Calculated properties

HSE06 hybrid DFT run on zinc peroxide (Pa-3), (110) biaxial strain, ε_∥ = +1%, ε_⊥ = 0 finished: calculated minimum direct band gap = 4.518 eV
evGW@r2SCAN run on As2F2O6Zr (P-3m1) finished: calculated minimum direct band gap = 7.954 eV
HISS run on β-Y2Si2O7 (C2/m), +2% biaxial strain in the (001) plane, other dimensions held finished: calculated minimum direct band gap = 7.261 eV
DD-r2SCANH run on AlF6RbSn (P1) finished: calculated minimum direct band gap = 8.531 eV